DFT results

* hydroxylated wurtzite ZnO(0001), with 5.6 bridging OH per nm², surface Zn atom (bonded to 4 O; 1.3 Å below the adsorbate-free surface's top heavy atom; one of 3 alike) beside intact adsorbed SiH2I2, coverage 0.92 per nm²: PBEsol ΔSCF on r2SCAN+rVV10 geometries (remark: its lab check passed, but had no case like this; the slab has an unscreened polarization field; the slab's own field lowers the top's lines by roughly 0.2 eV against the substrate's; at best metastable, as a reacted form is lower; a bond of the surface opens) Zn 2p3/2 chemical shift referenced to the substrate's own Zn 2p3/2 line 0.48 eV
* clean (1̄11)-oriented monoclinic ZrO₂ surface, Zn atom (bonded to 3 O of the surface) of the adsorbed product of the step ZnEt* → Zn* + Et* (earlier: ZnEt2 dissociates at its bond to Et), 0.75 nm⁻² coverage: PBEsol ΔSCF on r2SCAN+rVV10 geometries (remark: not checked against measurements; the product may have lower forms; less sure, as electrons probably drifted into a level that the hole pulls down) ΔBE of Zn 2p3/2 vs. 2-fold C-coordinated Zn in gas-phase Zn(C2H5)2 -0.64 eV